r²SCAN+rVV10 gives the etch step *GaF + *NH + HF(g) + HF(g) → *GaF-F + *NH-H + HF(g) (HF splitting its H-F bond over GaF and NH, with a second HF as the proton's relay) on F/H-terminated GaN(10-10) (one F per surface Ga, one H per surface N) (computational cell spanning 0.99 nm² in the surface plane) (remark: the saddle covers only a later part of the step) a Ga-F distance at the transition state (a bond that the reaction forms) of 1.94 Å, a F-H distance at the transition state (a bond that the reaction forms) of 1.15 Å, a N-H distance at the transition state (a bond that the reaction forms) of 1.24 Å, a F-H distance at the TS (shorter of the two bonds cleaved) of 1.14 angstrom, a F-H bond length at the saddle point, longer of two broken bonds of 1.22 angstrom and a TS imag. freq. (lower limit) of 790 1/cm.